monoclinic Au3Rh2IrFe6 [C2/m, no. 12] / MS-B86bl (remark: doubtful: it includes the strain energy of another functional's geometry) / energy of mixing from Fe2RhAu and Fe2IrAu in the P4/mmm structure: -4.068 meV/atom